Simulation summary

r²SCAN run on interstitial O in non-crystalline Ga-Zn oxide of metal ratio Ga:Zn = 1:2, in the -1 charge state, where oxygen bonds to zinc atoms at 1.93, 1.98 and 2.00 Å (remark: a learned potential made the glass) finished: Bader charge of that O = -1.09 e